First-principles data

Formula & Space group & Case & Functional & Surface energy per unit area [J m⁻²] \\
\hline
Ca$_2$Ru$_3$Ir$_2$B$_4$ & Fmmm & (010) slab & r²SCAN & 1.6 \\
CaNbO$_3$ & R3c & (01-12) slab & r²SCAN & 1.2 \\
Y2CdS4 & I-4m2 & (101) surface & r²SCAN+rVV10 & 0.9 \\
Sn$_4$Ge & Imma & (114) slab & r²SCAN & 0.7 \\
LaHg$_2$ & P6/mmm & (0001) slab & r²SCAN & 0.9 \\
Li$_2$Fe$_2$Os$_2$O$_9$ & P-3c1 & (01-12) slab & r²SCAN & 1.3 \\
Co$_2$SiB & P2$_1$ & (011) slab & r²SCAN & 2.1 \\
LiSiBO4 & Pc & (010) surface & r²SCAN & 1.2 \\
YFe & Pnma & (102) slab, no spin & GGA-PBEsol & 1.5 \\
Tl$_6$SeS$_2$ & P31m & (10-12) slab & r²SCAN+rVV10 & 0.3 \\
WMo$_2$B$_2$ & Cmmm & (111) slab & r²SCAN & 2.9 \\
HfZr3Re6Zn2 & P3m1 & (0001) surface & r²SCAN & 2.4 \\